Computed values

compound	symmetry	case	method	remark	result	observed
CuAu-I-type MnPt	-	ε_biax = +3% in the (001) plane	rSCAN	-	net magnetic moment 0.00 μB/atom	-
Hf3 Se8 Sn1	No. 81	-	PET-MAD-S 1.6 (machine-learned potential)	-	elastic constant C44 8.83 GPa	-
Hf1 Nb2 Si4 Ta1	No. 47	under 20 GPa	revPBE	-	density of states within about 0.2 eV of the Fermi level 0.430 states/eV per atom	-
Fe1 Ni6 Os1	No. 12	+3% biaxial strain parallel to (001), zero out-of-plane strain	DFT-PBE	-	mean distance to the nearest neighbour 2.539 Å; shortest distance from Os to its first shell of neighbours 2.542 Å; longest distance from Os to its first shell of neighbours 2.605 Å	-
zinc blende ZnSe	No. 216	-	DFT-PBEsol	-	calculated smallest direct gap 1.232 eV	band gap = 2.67 eV (cubic, 300 K)
In1 Mn4 O7 Sr1	No. 36	-	PBE+U	-	net magnetic moment 0.04 μB/atom	-
La1 O3 Y1	No. 156	+1.5% [0001] uniaxial strain	PET-OMAD-S+D3(BJ) (machine-learned potential)	-	lowest optical phonon at the zone centre (negative if imaginary) 137.3 cm⁻¹	-
rock salt RbCl	No. 225	-	GW (G0W0 from LDA)	-	calculated band gap 7.67 eV	band gap = 8.5 eV (NaCl structure)
Ga10 Hf1 Mn2 Sr1	No. 47	ε_biax = +1.2% in the (001) plane	DFT (LDA)	-	density of states within about 0.4 eV of the Fermi level 0.614 states/eV per atom; energy relative to the unstrained cell 3.165 meV/atom; mean in-plane stress, positive in tension 2.448 GPa	-
AuScO2	P63/mmc	-	hybrid DFT (HSE06)	doubtful: the step to a band edge, which was taken from another method's bands, may not hold here	calculated smallest direct gap 3.182 eV	-
wurtzite CuCl	No. 186	-0.8% [11̄00] uniaxial strain	revPBE	-	lowest optical phonon at the zone centre (negative if imaginary) 27.87 cm⁻¹	-
wurtzite MgTe	-	ε_biax = +2% in the (0001) plane	DFT-PBE	-	lattice constant a 4.699 Å; lattice constant c 7.375 Å; density 3.577 g/cm³; mean distance to the nearest neighbour 2.827 Å; shortest distance from Mg to its first shell of neighbours 2.827 Å; longest distance from Mg to its first shell of neighbours 2.846 Å	unstrained MgTe (hexagonal, P63mc): density = 3.86 g/cm³; unstrained MgTe (wurtzite, P63mc): a = 4.54, c = 7.39 Å (298 K)
S2MoO9	Cmmm	-	PET-OMat-S (machine-learned potential)	-	lowest optical phonon at the zone centre (negative if imaginary) -663.7 cm⁻¹	-
Bi1 N4 Sc2 Ta1	No. 187	-3% [11̄00] uniaxial strain	DFT-PBE	-	lattice constant a 3.125 Å; lattice constant c 11.30 Å; density 9.130 g/cm³; mean distance to the nearest neighbour 2.225 Å; shortest distance from Ta to its first shell of neighbours 2.198 Å; longest distance from Ta to its first shell of neighbours 2.257 Å	-
Mn2CoO3	Immm	-1.6% biaxial strain in the (001) plane	MACE-MPA-0 (machine-learned potential)	-	volume 11.0 Å³/atom	-
Fe6 Ni1 Pt1	No. 187	-	EAM (force field)	-	bulk modulus 142 GPa	-
Al1 B5 N5 P1	No. 156	-	rVV10	-	formation energy -0.52 eV/atom	-
S8 Sn1 V3	-	isolated sheet	DFT-PBEsol	-	work function 5.67 eV	-
Pd1 Ti2 Zn1	No. 123	-	AM05	-	density of states within about 0.2 eV of the Fermi level 1.043 states/eV per atom; mean Fermi velocity 2.701 10⁵ m/s	-
Ba3 O7 Ti2	No. 42	-	DFT-PBEsol	-	volume 14.0 Å³/atom	-
Co5 La1	No. 66	-3.6% [010] uniaxial strain	DFT (LDA)	-	calculated band gap 0.00 eV	-
Ca1 Mo1 O6 Pb2	No. 225	-	HSE06@PBE	-	calculated smallest direct gap 3.536 eV	-
Zn2InGaAl2O8	Pm	-	PBE0@PBE	-	calculated smallest direct gap 4.405 eV	-
Al2 As1 Ga3 P4	No. 160	-	r2SCAN+SOC	doubtful: it includes the strain energy of another functional's geometry	formation energy -0.59 eV/atom	-